DFT results

formula  symmetry  case  theory  remark  result
Sn4Te3Se  -  sheet  HSEsol  -  calculated smallest direct gap 1.142 eV
hexagonal Zr3Cu4Ga2 intermetallic  P-62m  -  DFT-PBEsol  -  volume 15.7 Å³/atom
rhombohedral NbCoAl10 intermetallic  R-3  -  PET-OMat-S (machine-learned potential)  without LO-TO splitting  highest zone-center phonon frequency 392 cm-1
monoclinic SnSiO4  C2  -3% uniaxial deformation along [001]  DFT-PBE  -  longest distance from Si to its first shell of neighbours 1.641 Å; mean transverse strain 0.357 %
orthorhombic RhCo7 intermetallic  Fmmm  -  PET-OMat-S (machine-learned potential)  -  lowest optical phonon at the zone centre (negative if imaginary) 120.3 cm⁻¹
trigonal Co3Cu intermetallic  P-3m1  -1.5% isotropic strain within the (11-20) plane  DFT-PBEsol  -  density of states within about 0.2 eV of the Fermi level 0.766 states/eV per atom; spin polarisation near the Fermi level -55.82 %; largest spin moment on one atom 1.553 μB; energy relative to the unstrained cell 6.146 meV/atom; mean in-plane stress, positive in tension -6.017 GPa
perovskite RbMnF3  Pm-3m  -4.5% biaxial strain in the (001) plane  mBJ  -  largest spin moment on one atom 5.103 μB
Cs2IBr  Fm-3m  +1.6% biaxial strain in the (001) plane  DFT (LDA)  -  lowest optical phonon at the zone centre (negative if imaginary) 56.25 cm⁻¹; mean electronic relative permittivity 3.487